At the ωB97M-V//ωB97X-D3(BJ) level, the gas-phase ligand exchange Al(CH3CH(CH3)O)(CH3)2 + GeH4 → AlH(CH3CH(CH3)O)(CH3) + GeH3CH3 shows a Eckart tunneling factor at the highest transition state (100 °C) of 1.1, a Eckart tunneling factor at the highest transition state (200 °C) of 1.1, a Eckart tunneling factor at the highest transition state (300 °C) of 1 and a Eckart tunneling factor at the highest transition state (400 °C) of 1.

According to TASK on r2SCAN geometries, GaAlAs$_2$:Te (P-4m2, [Te] = 6.8×10²⁰ cm⁻³, 3.12% of As sites) (ordered alloy, periodically repeated neutral dopants, lattice constants fixed at the undoped r2SCAN values, no SOC) (remark: the same calculation in HSE06 missed its lab check; the sampled k-points may miss some valleys) has an optical effective mass (undoped host with as many electrons in jellium) of 0.337 m_e and a unscreened plasma energy (undoped host with as many electrons in jellium) of 1.67 eV.